Computed values

Formula & Space group & System & Method & Remark & Result \\
\hline
Sn$_2$ZrS$_6$ & P-3m1 & - & PBE+D3(BJ) & - & volume per atom 22.3 Å3/atom \\
NbTi$_3$O$_8$ & P2/m & under biaxial strain of +2% in the (010) plane & DFT-PBE & doubtful & electronic DOS in a window of about ±0.4 eV centered on the Fermi energy 0.325 states/eV per atom \\
AlNO$_4$ & P3$_1$21 & - & DFT-r2SCAN & doubtful & harmonic mean of the directional hole effective masses 6.770 m₀ \\
ordered MoS$_{0.5}$SeTe$_{0.5}$ & P3m1 & under biaxial strain of -0.75% in the (0001) plane & PBE+D3(BJ) & - & strain along the (0001) plane normal 0.301 % \\
NaAgCl$_2$ & P3m1 & - & PW91 & - & harmonic mean of the directional hole effective masses 1.476 m₀ \\
Sr$_2$RuNbO$_6$ & I4/m & +1.5% biaxial strain parallel to (001), zero out-of-plane strain & DFT-r2SCAN & - & electronic DOS in a window of about ±0.2 eV centered on the Fermi energy 0.300 states/eV per atom; spin polarisation in the vicinity of the Fermi level -99.88 %; largest on-site spin moment 0.627 μ_B \\
rock-salt barium telluride & - & - & DFT-PBE & without LO-TO splitting & highest-frequency Γ mode without LO–TO splitting 88 cm^-1 \\
TiTaO4 & P-421m & -2.25% biaxial strain in the (001) plane & DFT-r2SCAN & - & magnetic moment per atom 0.17 μB per atom \\